Computed values

ordered Si₀.₅Ge₀.₂₅Sn₀.₂₅ (010) surface (space group Fmm2), 19.4 Å thick hydrogen-passivated film by GGA-PBEsol -> surface energy referenced to the bulk and molecular H₂ 0.293 J m⁻²
ordered Sn₀.₂Ge₀.₄Si₀.₄ (110) surface (space group C2/m), 8.0 Å thick hydrogen-passivated film by GGA-PBEsol -> surface energy referenced to the bulk and molecular H₂ 0.352 J m⁻²
Sn₂Si₅ (001) surface (space group C2/m), 9.2 Å thick hydrogen-passivated film by r2SCAN+rVV10 -> surface energy referenced to the bulk and molecular H₂ 0.494 J m⁻²
ordered Sn₀.₂₅Ge₀.₇₅ (100) surface (space group C2), 10.4 Å thick hydrogen-passivated film by HSE06 hybrid DFT (remark: doubtful: it includes the strain energy of another functional's geometry) -> surface energy referenced to the bulk and molecular H₂ 0.323 J m⁻²